{"compound": "perovskite SrTiO3 with 5 Sn for Ti in 8 formula units", "system": "one quasi-random cell, stress-free", "method": "HSE06 on r²SCAN+rVV10 geometries", "remark": "not checked against measurements", "formation energy relative to 0.375 perovskite SrTiO3 + 0.625 perovskite SrSnO3 [meV per formula unit]": 35.6}
{"compound": "[Cu(C6H4O2)(OH)(H2O)]⁻ in aqueous solution", "system": "square planar, doublet, ligand bound by 2 phenolic O; ligand, in any protonation state: catecholate", "method": "ωB97M-V/SMD//B3LYP-D4 with 12 explicit outer waters", "total outer-water charge (IAO) [e]": -0.33}
{"compound": "gaseous (1,3-cyclohexadiene)(methylcyclopentadienyl)iridium (Ir(MeCp)(chd))", "system": "C atom (bonded to H, 2 C and Ir; C-C 1.44 Å, C-Ir 2.18 Å; one of 2 alike), isolated molecule", "method": "HSE06 ΔSCF on r²SCAN+rVV10 geometries", "remark": "its lab check passed, but lacked some of these elements", "C 1s core ionization energy (vacuum-level reference, calibrated using one measured peak) [eV]": 290.03, "ΔBE(C 1s) vs. gas-phase CH4 (reference C bonded to 4 H) [eV]": -0.81}
{"compound": "Se-site Co in free-standing 2H-MoSe2 single layer", "method": "dielectric-dependent range-separated hybrid r²SCAN", "remark": "such values missed their lab check", "transition level ε(+1/0) measured from the VBM [eV]": 0.81, "transition level ε(+1/0) measured down from the CBM [eV]": 1.63, "(+1/0) transition level referenced to vacuum [eV]": -5.18, "transition level ε(0/-1) measured from the VBM [eV]": 1.91, "transition level ε(0/-1) measured down from the CBM [eV]": 0.52, "(0/-1) transition level referenced to vacuum [eV]": -4.07}